Computed values

[r2SCAN] Li2RhGa [F-43m]: e-ph coupling constant = 0.315, electron mean free path at 300 K = 11.95 nm